Computed values

An O atom (bonded to 1 In, 1 Ga and 2 Zn; 2.75 Å from the defect) at interstitial H (charge +1; as a hydroxyl; nearest metals Ga at 2.3 Å, Ga at 2.7 Å, In at 2.8 Å, Zn at 2.9 Å and In at 3.0 Å) in InGaZnO4 quenched into the amorphous state at 3 K ps⁻¹ was studied in r²SCAN (remark: not checked against measurements; a learned potential made the glass; includes a lasting rearrangement of the glass; without the cell's charged background, about 0.2 eV higher per unit of positive charge; with the core hole its sign may differ), where its initial-state chemical shift of the O 1s binding energy from its mean in the defect-free film equals -0.13 eV and its initial-state O 1s core-level shift (CLS) from the same atom's binding energy in the pristine structure equals -0.15 eV.
An O atom (bonded to 3 In; 3.89 Å from the defect) at interstitial H (charge -1; as H on metal; nearest metals In at 1.8 Å, In at 2.0 Å, In at 3.1 Å, In at 3.4 Å and In at 3.4 Å) in amorphous In2O3 was studied in r²SCAN (remark: not checked against measurements; a learned potential made the glass; usually not the lowest form at this charge; includes a lasting rearrangement of the glass; without the cell's charged background, about 0.2 eV higher per unit of positive charge; with the core hole its sign may differ), where its initial-state chemical shift of the O 1s binding energy from its mean in the defect-free film equals -0.69 eV and its initial-state O 1s core-level shift (CLS) from the same atom's binding energy in the pristine structure equals -0.12 eV.
An O atom (bonded to 2 In and 1 Ga; 2.79 Å from the defect) at an O vacancy holding one H (charge +1; as H on metal; the missing O was bonded to 2 In and 1 Ga; nearest metals In at 2.0 Å, In at 2.1 Å, Ga at 2.8 Å, In at 3.1 Å and Ga at 3.2 Å) in amorphous In-Ga oxide (In:Ga = 2:1) was studied in r²SCAN (remark: not checked against measurements; a learned potential made the glass; includes a lasting rearrangement of the glass; without the cell's charged background, about 0.2 eV higher per unit of positive charge; with the core hole its sign may differ), where its initial-state chemical shift of the O 1s binding energy from its mean in the defect-free film equals 0.08 eV and its initial-state O 1s core-level shift (CLS) from the same atom's binding energy in the pristine structure equals -0.01 eV.
Within r²SCAN, an O atom (bonded to 3 In and 1 Zn; 2.96 Å from the defect) at an O vacancy holding one H (charge +1; as H on metal; the missing O was bonded to 2 In and 2 Zn; nearest metals In at 2.1 Å, Zn at 2.2 Å, In at 2.5 Å, Zn at 2.7 Å and Zn at 2.7 Å) in amorphous In-Zn oxide (In:Zn = 1:3) (remark: not checked against measurements; a learned potential made the glass; without the cell's charged background, about 0.2 eV higher per unit of positive charge; with the core hole its sign may differ) is found to have an initial-state chemical shift of the O 1s binding energy from its mean in the defect-free film of 0.69 eV and an initial-state O 1s core-level shift (CLS) from the same atom's binding energy in the pristine structure of -0.01 eV.
Within r²SCAN, an O atom (of a hydroxyl; neighbours Ga at 1.87 Å (which has 4 O), Ga at 2.06 Å (5 O); H at 0.972 Å; 0.97 Å from the defect) at interstitial H (charge +1; as a hydroxyl; nearest metals Ga at 2.4 Å, Ga at 2.4 Å, Ga at 2.9 Å, Ga at 3.1 Å and Ga at 3.7 Å) in amorphous Ga-Zn-O with Ga:Zn = 1:1 (remark: not checked against measurements; a learned potential made the glass; without the cell's charged background, about 0.2 eV higher per unit of positive charge; with the core hole its sign may differ) is found to have an initial-state chemical shift of the O 1s binding energy from its mean in the defect-free film of 0.89 eV and an initial-state O 1s core-level shift (CLS) from the same atom's binding energy in the pristine structure of 1.10 eV.
An O atom (bonded to 2 In and 2 Zn; 3.11 Å from the defect) at interstitial H (charge +1; as a hydroxyl; nearest metals Zn at 2.5 Å, Zn at 2.6 Å, In at 2.8 Å, Zn at 2.8 Å and Zn at 2.9 Å) in amorphous In-Ga-Zn oxide (In:Ga:Zn = 1:1:2) was studied in r²SCAN (remark: not checked against measurements; a learned potential made the glass; without the cell's charged background, about 0.2 eV higher per unit of positive charge; with the core hole its sign may differ), where its initial-state chemical shift of the O 1s binding energy from its mean in the defect-free film equals 0.29 eV and its initial-state O 1s core-level shift (CLS) from the same atom's binding energy in the pristine structure equals 0.17 eV.
Within r²SCAN, an O atom (bonded to 1 In, 1 Ga and 2 Zn; 2.82 Å from the defect) at an O vacancy (charge +2; the missing O was bonded to 2 In and 1 Zn; nearest metals In at 2.3 Å, In at 2.4 Å, Zn at 2.8 Å, In at 2.8 Å and In at 3.1 Å) in amorphous 2:1:2 indium-gallium-zinc oxide (remark: not checked against measurements; a learned potential made the glass; without the cell's charged background, about 0.2 eV higher per unit of positive charge; with the core hole its sign may differ) is found to have an initial-state chemical shift of the O 1s binding energy from its mean in the defect-free film of 0.53 eV and an initial-state O 1s core-level shift (CLS) from the same atom's binding energy in the pristine structure of 0.17 eV.
An O atom (bonded to 1 In and 3 Zn; 2.73 Å from the defect) at interstitial H (charge -1; as H on metal; nearest metals Ga at 1.6 Å, In at 2.2 Å, Zn at 2.5 Å, In at 3.4 Å and Ga at 3.5 Å) in amorphous In-Ga-Zn oxide (In:Ga:Zn = 1:1:4) was studied in r²SCAN (remark: not checked against measurements; a learned potential made the glass; usually not the lowest form at this charge; includes a lasting rearrangement of the glass; without the cell's charged background, about 0.2 eV higher per unit of positive charge; with the core hole its sign may differ), where its initial-state chemical shift of the O 1s binding energy from its mean in the defect-free film equals 0.06 eV and its initial-state O 1s core-level shift (CLS) from the same atom's binding energy in the pristine structure equals -0.13 eV.
An O atom (bonded to 1 In and 2 Ga; 2.95 Å from the defect) at an O vacancy holding one H (charge +1; as H on metal; the missing O was bonded to 1 In, 1 Ga and 1 Zn; nearest metals Ga at 2.0 Å, Zn at 2.0 Å, In at 2.2 Å, In at 3.2 Å and In at 3.3 Å) in amorphous 4:2:3 indium-gallium-zinc oxide was studied in r²SCAN (remark: not checked against measurements; a learned potential made the glass; includes a lasting rearrangement of the glass; without the cell's charged background, about 0.2 eV higher per unit of positive charge; with the core hole its sign may differ), where its initial-state chemical shift of the O 1s binding energy from its mean in the defect-free film equals 0.33 eV and its initial-state O 1s core-level shift (CLS) from the same atom's binding energy in the pristine structure equals 0.23 eV.
An O atom (bonded to 2 In and 1 Ga; 3.92 Å from the defect) at an O vacancy holding one H (charge +1; as H on metal; the missing O was bonded to 2 In and 2 Ga; nearest metals Ga at 1.8 Å, Ga at 2.2 Å, In at 2.3 Å, In at 2.7 Å and Ga at 3.5 Å) in amorphous In-Ga-O with In:Ga = 1:2 was studied in r²SCAN (remark: not checked against measurements; a learned potential made the glass; includes a lasting rearrangement of the glass; without the cell's charged background, about 0.2 eV higher per unit of positive charge; with the core hole its sign may differ), where its initial-state chemical shift of the O 1s binding energy from its mean in the defect-free film equals -0.11 eV and its initial-state O 1s core-level shift (CLS) from the same atom's binding energy in the pristine structure equals -0.04 eV.
Within r²SCAN, an O atom (bonded to 3 In; 3.59 Å from the defect) at an O vacancy (charge 0; the missing O was bonded to 3 In; nearest metals In at 1.3 Å, In at 1.9 Å, In at 2.5 Å, In at 3.6 Å and In at 3.6 Å) in amorphous 10:1:1 indium-gallium-zinc oxide (remark: not checked against measurements; a learned potential made the glass; includes a lasting rearrangement of the glass; with the core hole its sign may differ) is found to have an initial-state chemical shift of the O 1s binding energy from its mean in the defect-free film of -0.50 eV and an initial-state O 1s core-level shift (CLS) from the same atom's binding energy in the pristine structure of 0.00 eV.
Within r²SCAN, an O atom (bonded to 3 In; 1.91 Å from the defect) at an O vacancy holding two H (charge +2; as one H on metal and a hydroxyl; the missing O was bonded to 3 In; nearest metals In at 1.8 Å, In at 2.2 Å, In at 2.3 Å, In at 3.7 Å and In at 3.7 Å) in amorphous In-Ga-O with In:Ga = 3:1 (remark: not checked against measurements; a learned potential made the glass; without the cell's charged background, about 0.2 eV higher per unit of positive charge; with the core hole its sign may differ) is found to have an initial-state chemical shift of the O 1s binding energy from its mean in the defect-free film of -0.14 eV and an initial-state O 1s core-level shift (CLS) from the same atom's binding energy in the pristine structure of 0.40 eV.
Within r²SCAN, an O atom (bonded to 2 In and 2 Zn; 2.71 Å from the defect) at an O vacancy holding one H (charge +1; as H on metal; the missing O was bonded to 2 In, 1 Ga and 1 Zn; nearest metals Zn at 1.8 Å, In at 2.0 Å, In at 2.1 Å, Ga at 2.8 Å and Ga at 3.5 Å) in amorphous 3:1:2 indium-gallium-zinc oxide (remark: not checked against measurements; a learned potential made the glass; without the cell's charged background, about 0.2 eV higher per unit of positive charge; with the core hole its sign may differ) is found to have an initial-state chemical shift of the O 1s binding energy from its mean in the defect-free film of -0.18 eV and an initial-state O 1s core-level shift (CLS) from the same atom's binding energy in the pristine structure of -0.06 eV.
Within r²SCAN, an O atom (bonded to 3 In and 1 Zn; 2.68 Å from the defect) at an O vacancy holding one H (charge -1; as H on metal; the missing O was bonded to 2 In and 1 Zn; nearest metals Zn at 1.8 Å, In at 2.1 Å, In at 2.3 Å, In at 3.3 Å and In at 3.4 Å) in amorphous 2:1:3 indium-gallium-zinc oxide (remark: not checked against measurements; a learned potential made the glass; metals trap two of the electrons, and in HSE06 such forms are almost never as stable as charge +1; includes a lasting rearrangement of the glass; without the cell's charged background, about 0.2 eV higher per unit of positive charge; with the core hole its sign may differ) is found to have an initial-state chemical shift of the O 1s binding energy from its mean in the defect-free film of 0.23 eV and an initial-state O 1s core-level shift (CLS) from the same atom's binding energy in the pristine structure of 0.22 eV.
Within r²SCAN, an O atom (bonded to 1 In and 2 Ga; 2.90 Å from the defect) at interstitial H (charge +1; as a hydroxyl; nearest metals Ga at 2.4 Å, Zn at 2.6 Å, In at 2.7 Å, Ga at 2.8 Å and In at 2.9 Å) in amorphous 2:2:1 indium-gallium-zinc oxide (remark: not checked against measurements; a learned potential made the glass; without the cell's charged background, about 0.2 eV higher per unit of positive charge; with the core hole its sign may differ) is found to have an initial-state chemical shift of the O 1s binding energy from its mean in the defect-free film of 0.47 eV and an initial-state O 1s core-level shift (CLS) from the same atom's binding energy in the pristine structure of 0.14 eV.
Within r²SCAN, an O atom (neighbours Ga at 1.85 Å (which has 4 O), Ga at 1.86 Å (4 O), Ga at 1.92 Å (4 O); 2.78 Å from the defect) at an O vacancy holding one H (charge +1; as H on metal; the missing O was bonded to 2 Ga and 2 Zn; nearest metals Ga at 1.9 Å, Zn at 2.0 Å, Zn at 2.3 Å, Ga at 2.4 Å and Ga at 3.2 Å) in amorphous Ga-Zn-O with Ga:Zn = 5:1 (remark: not checked against measurements; a learned potential made the glass; without the cell's charged background, about 0.2 eV higher per unit of positive charge; with the core hole its sign may differ) is found to have an initial-state chemical shift of the O 1s binding energy from its mean in the defect-free film of 0.98 eV and an initial-state O 1s core-level shift (CLS) from the same atom's binding energy in the pristine structure of 0.63 eV.